Computed values

Compound  Case  Method  Remark  Transition level above valence band of 4H-SiC (+1/0) [eV]  Transition level below conduction band of 4H-SiC (+1/0) [eV]  Transition level above valence band of amorphous SiO2 (+1/0) [eV]  Transition level below conduction band of amorphous SiO2 (+1/0) [eV]
interstitial H near the polar-face SiO2/4H-SiC interfaces, model 3  2.3 Å into the 4H-SiC from interface 2, the C face, (000-1), of 4H-SiC against SiO2, bonded to 1 C at charge +1, bonded to 3 Si at charge -1  HSE06  one site in one model; a metastable level; this method missed its lab check  2.74  0.39  5.41  2.06